First-principles data

RPBE//rev-vdW-DF2 gives the reaction SiH3Cl* → SiH2Cl* + H* on Si-terminated Mo3Si(110) precovered with 17.0 O per nm² (1.35 nm² cell) (remark: the layer has a lower arrangement that the search missed; the surface itself rearranges; counts from the reactant's rearranged layer; the top may be too high, as its layer is in a higher form than the reactant's; the search may have missed a lower arrangement of the layer; may include a further rebuilding of the surface; only an estimate, as no saddle converged) a TS energy vs. gas-phase reactant of 4.89 eV.
RPBE//rev-vdW-DF2 gives the step SiCl4* → SiCl3* + Cl* on EtCp-precovered NiSi(111) (Ni/Si termination, 1.9 EtCp nm⁻²) (lateral cell area: 1.54 nm²) a TS energy vs. gas-phase reactant of 1.24 eV.
optB88-vdW//rev-vdW-DF2 predicts that CpRu(CO)2Et* → CpRu(CO)2(C2H4)* + H* on Ru(10-15) with 8.9 CO per nm² preadsorbed (lateral cell area: 1.69 nm²) (remark: the same calculation in rev-vdW-DF2 missed its lab check on clean surfaces' barriers; any barrier to entering the layer is left out) has a TS energy vs. gas-phase reactant of -0.87 eV.
RPBE//rev-vdW-DF2 gives the elementary step (CH3)3CNH2* → CH3C(CH2)(CH3)NH2* + H* on CH2CHCH2-covered Mo(110) with 2.7 preadsorbed CH2CHCH2 per nm² (lateral cell area: 1.12 nm²) (remark: any barrier to entering the layer is left out) a TS energy vs. gas-phase reactant of 1.29 eV.
rev-vdW-DF2 gives the WBr5* → WBr4* + Br* step on Si-terminated t-WSi2(112) at a CH3 precoverage of 4.8 nm⁻² (lateral cell area: 1.24 nm²) (remark: this method missed its lab check on clean surfaces' barriers; the surface itself rearranges; the layer rearranges into a higher form than its reference, and a lower one may exist; any barrier to entering the layer is left out) a TS energy vs. gas-phase reactant of -0.43 eV.
optB88-vdW//rev-vdW-DF2 predicts that the reaction RhCl(PF3)2* → Rh(PF3)2* + Cl* on Rh(211) precovered with 7.9 CH3 per nm² (1.78 nm² cell) (remark: the same calculation in rev-vdW-DF2 missed its lab check on clean surfaces' barriers; the barrier may be too high, as the path starts above the reactants' lowest state; the saddle has no imaginary mode on a rigid slab; the layer rearranges into a higher form than its reference, and a lower one may exist; the search may have missed a lower arrangement of the layer) has a TS energy vs. gas-phase reactant of -0.20 eV.
RPBE//rev-vdW-DF2 predicts that the fragmentation of adsorbed SiH3Cl into adsorbed SiH2Cl and one hydrogen adatom on the Si-terminated (111) face of C54 TiSi2 precovered with bromine at an areal density of 8.8 atoms/nm² (lateral cell area: 1.36 nm²) (remark: the layer has a lower arrangement that the search missed; the barrier may be too high, as the path starts above the reactants' lowest state; the surface itself rearranges; counts from the reactant's rearranged layer; the top may be too high, as its layer is in a higher form than the reactant's; the search may have missed a lower arrangement of the layer; may include a further rebuilding of the surface; the layer is metastable) has a TS energy vs. gas-phase reactant of 2.96 eV.
RPBE//rev-vdW-DF2 predicts that the reaction SiH2I2* → SiH2I* + I* on Si-terminated tetragonal MoSi2(112) precovered with 9.7 CO per nm² (1.24 nm² cell) (remark: the layer has a lower arrangement that the search missed; the barrier may be too high, as the path starts above the reactants' lowest state; the surface itself rearranges; counts from the reactant's rearranged layer; the top may be too high, as its layer is in a higher form than the reactant's; may include a further rebuilding of the surface) has a TS energy vs. gas-phase reactant of 2.87 eV.
rev-vdW-DF2 gives the reaction HCOOH* → HCOO* + H* on Ir(111) precovered with 3.1 acac per nm² (1.61 nm² cell, acac: acetylacetonate) (remark: this method missed its lab check on clean surfaces' barriers; the layer has a lower arrangement that the search missed; counts from the reactant's rearranged layer; the top may be too high, as its layer is in a higher form than the reactant's; the search may have missed a lower arrangement of the layer; any barrier to entering the layer is left out) a TS energy vs. gas-phase reactant of 0.15 eV.
r2SCAN+rVV10//rev-vdW-DF2 predicts that the reaction AlCl3* → AlCl2* + Cl* on Al-terminated RuAl(100) precovered with 11.2 CO per nm² (1.07 nm² cell) (remark: the same calculation in rev-vdW-DF2 missed its lab check on clean surfaces' barriers; the saddle has no imaginary mode on a rigid slab; the layer rearranges into a higher form than its reference, and a lower one may exist) has a TS energy vs. gas-phase reactant of 0.81 eV.
RPBE//rev-vdW-DF2 gives the reaction Ti(N(CH3)2)2Cl2* → Ti(CH3NCH2)(N(CH3)2)Cl2* + H* on Al-terminated Al3Ti(110) precovered with 17.1 H per nm² (lateral cell area: 1.4 nm²) (remark: the barrier may be far too high, as the path may not begin at the reactant's lowest pose; the layer rearranges into a higher form than its reference, and a lower one may exist; the search may have missed a lower arrangement of the layer; the barrier may be too low, as DFT didn't follow the whole path) a TS energy vs. gas-phase reactant of 1.88 eV and a ΔEa,app (covered − clean), with gas-phase reference states of 0.34 eV.
RPBE//rev-vdW-DF2 gives the reaction SiH3Cl* → SiH3* + Cl* on Si-terminated NbSi2(10-12) precovered with 7.8 CH3 per nm² (1.53 nm² cell) (remark: the barrier may be too high, as the path starts above the reactants' lowest state; the surface itself rearranges; the layer rearranges into a higher form than its reference, and a lower one may exist; may include a further rebuilding of the surface; the barrier may be too low, as DFT didn't follow the whole path) a TS energy vs. gas-phase reactant of 1.67 eV and a ΔEa,app (covered − clean), with gas-phase reference states of 1.65 eV.
optB88-vdW//rev-vdW-DF2 gives the dissociation of adsorbed CoH(PF3)4 into adsorbed Co(PF3)4 and H on N(CH3)2-precovered Co/Si-terminated CoSi(100) (2.6 N(CH3)2/nm²) (lateral cell area: 1.56 nm²) (remark: the same calculation in rev-vdW-DF2 missed its lab check on clean surfaces' barriers) a TS energy vs. gas-phase reactant of -0.47 eV.
RPBE//rev-vdW-DF2 predicts that Si2H6(ads) → SiH3SiH2(ads) + H(ads) over Cl-precovered (7.2 per nm²) Ru/Si-terminated RuSi(110) of the CsCl type (lateral cell area: 0.97 nm²) (remark: the surface itself rearranges; the layer rearranges into a higher form than its reference, and a lower one may exist; any barrier to entering the layer is left out) has a TS energy vs. gas-phase reactant of 0.71 eV.
rev-vdW-DF2 gives the reaction ScCp3* → ScCp2* + (Cp)* on Sc/Si-terminated ScSi(010) (axes c < a < b) (remark: this method missed its lab check; only an estimate, as no saddle converged) a TS energy vs. gas-phase reactant of -1.92 eV.
RPBE//rev-vdW-DF2 predicts that the reaction Sc(acac)3* → Sc(CH3C(O)CHC(CH2)O)(acac)2* + H* on Al/Sc-terminated Al3Sc(111) precovered with 6.9 H per nm² (2.03 nm² cell, acac: acetylacetonate) (remark: the search may have missed a lower arrangement of the layer; any barrier to entering the layer is left out) has a TS energy vs. gas-phase reactant of 2.97 eV.
RPBE//rev-vdW-DF2 predicts that the reaction AlH(CH3)2* → AlH(CH3)* + CH3* on Al/Ir-terminated IrAl(110) precovered with 3.9 Al per nm² (1.02 nm² cell) (remark: the saddle is mainly another motion than the bond's breaking) has a TS energy vs. gas-phase reactant of -0.67 eV.
RPBE//rev-vdW-DF2 predicts that the reaction CH3CH2CH2CH3* → CH3CH2CH2CH2* + H* on Al/Cu-terminated θ-CuAl2(101) has a TS energy vs. gas-phase reactant of 2.08 eV.
RPBE//rev-vdW-DF2 gives the reaction Ni(dmap)2* → Ni(dmap)* + dmap* on Al/Ni-terminated NiAl(110) precovered with 1.8 dmap per nm² (1.64 nm² cell, dmap: 1-dimethylamino-2-propoxide) (remark: the layer rearranges into a higher form than its reference, and a lower one may exist; the search may have missed a lower arrangement of the layer; any barrier to entering the layer is left out; DFT didn't follow the whole path) a TS energy vs. gas-phase reactant of 2.40 eV.
optB88-vdW//rev-vdW-DF2 gives the reaction Al(CH3)2Cl* → Al(CH3)2* + Cl* on Al-terminated Al3Ta(110) precovered with 8.6 C per nm² (1.4 nm² cell) (remark: the same calculation in rev-vdW-DF2 missed its lab check on clean surfaces' barriers; the layer has a lower arrangement that the search missed; the surface itself rearranges; may include a further rebuilding of the surface; further bonds break past the saddle) a TS energy vs. gas-phase reactant of -2.52 eV.
optB88-vdW//rev-vdW-DF2 gives iodine transfer from adsorbed SiBrI3 to the Si-terminated HfSi(210) surface (b < c < a setting) to form adsorbed SiBrI2 (remark: the same calculation in rev-vdW-DF2 missed its lab check; it probably has a faster way to split; a reactant or product has no intact minimum) a TS energy vs. gas-phase reactant of -3.60 eV.